{"compound": "MgO", "space_group": "Fm-3m", "system": "phosphorus interstitial (P_i), net charge -1 per defect, number density 1 x 10^20/cm^3, scattering by free charge carriers excluded", "method": "PBEsol (partly with r2SCAN force constants) + T-matrix and Boltzmann transport", "remark": "the same calculation in r2SCAN missed its lab check on dopants that give free carriers; the defect's scattering is probably a little low", "κ_lat at room temperature with defect-induced IFC changes alone (defect mass set to zero) [W/mK]": 30.8}
{"compound": "equilibrium [GeF2(H2O)](aq) + F⁻(aq) ⇌ [GeF3]⁻(aq) + H2O", "method": "DLPNO-CCSD(T)/CBS//B3LYP-D4 plus ωB97M-V/SMD solvation with no outer waters", "remark": "the same calculation in ωB97M-V/SMD missed its lab check; the method's mean absolute error on like measurements is 9.5 log units", "log10 K_assoc at T = 25 °C": 20.0}